Simulation summary

Q: What does PBE give for Ga2InN3 (#186)?
A: The calculated smallest direct gap is 0.471 eV.